Simulation summary

* monoclinic lanthanum aluminum tantalum oxide LaAlTa$_2$O$_8$ (space group Cm, monoclinic), neutral Al$_\text{Ta}$ (site 2 of 2), supercell size: 24 atoms: EV93 (remark: doubtful: the run may have ended in a false, metastable or unconverged electronic or spin state) net spin moment of the cell 0.003 μB, largest spin moment on one atom 0.007 μB
* hexagonal magnesium chromium phosphide MgCr$_6$P$_4$ (space group P-6m2, hexagonal), neutral Cr$_\text{P}$ (6-fold site), supercell size: 33 atoms: DFT (PBEsol) (remark: doubtful) net spin moment of the cell 4.225 μB
* orthorhombic scandium iridium bismuth oxide Sc$_2$IrBiO$_8$ (space group Cmmm, orthorhombic), neutral F$_\text{i}$, supercell size: 24 atoms: BEEF-vdW (remark: not the ground state) net spin moment of the cell 3.001 μB, largest spin moment on one atom 0.804 μB
* NbOCl2Br (space group C2), Te substituting for Br, 1 in 6: DFT (PBEsol) net spin moment of the cell 1 μB, largest spin moment on one atom 0.906 μB
* zinc(II) selenide (ZnSe), Sc$_\text{Zn}$, 1 in every 16 substituted: r²SCAN+D3(BJ) (remark: doubtful) net spin moment of the cell 0.926 μB, largest spin moment on one atom 0.550 μB
* tetragonal barium hafnium sulfide Ba$_4$Hf$_3$S$_{10}$ (space group I4/mmm, tetragonal), In$_\text{Hf}$ (site 2 of 2), 1 in every 6 substituted: DFT (PBEsol) (remark: doubtful) net spin moment of the cell 0.490 μB, largest spin moment on one atom 0.039 μB
* ZnWO4 (space group P2/c), Re substituting for W, 1 in 4: MS1 net spin moment of the cell 1 μB, largest spin moment on one atom 0.676 μB
* beta-diuranium trinitride, W$_\text{U}$, 1 in every 12 substituted: HSE06 hybrid DFT net spin moment of the cell 18 μB, largest spin moment on one atom 1.565 μB